Q: What does r²SCAN+rVV10 give for the (100) surface plane of SrCuCrAs2 in I-4m2 (slab thickness = 6.0 Å) (remark: doubtful: it includes the strain energy of another functional's geometry)?
A: The specific surface energy is 1.2 J/m².

Q: What does PBEsol give for the (010) surface of LiFeAl2O6 in C2/m (4.2 Å film) (remark: not the ground state)?
A: The specific surface energy is 1.6 J/m².

Task: estimate the LDA result for the (010) surface plane of Cs2CaCd2S4 in C2/m (slab thickness = 4.2 Å) (remark: doubtful: it includes the strain energy of another functional's geometry).
Answer: specific surface energy 0.5 J/m²

Task: estimate the PBEsol result for the (001) surface plane of ScSbTe in Pnma (slab thickness = 14.5 Å).
Answer: specific surface energy 0.6 J/m²